formula; space group; case; method; result; lab value
TaVO4; P-4m2; lattice parameters set to ScTaO4 values; DFT-r2SCAN; net spin moment 0.33 Bohr magnetons per atom; -
SnZrS4; P-3m1; -; DFT-HSE06; calculated minimum direct band gap 2.466 eV; -
Pb2OBr2; Cmmm; -; DFT-PBE; formation enthalpy -0.92 eV per atom; Pb2OBr2 (phase not stated): formation enthalpy = -511.7 kJ/mol (298 K)
Ti3HfO8; Cmmm; uniaxial [100] strain of +1%; PET-OMAD-S (machine-learned potential); "strain energy Es 1.263 meV per atom; uniaxial stress σ (positive in tension) 3.706 GPa"; -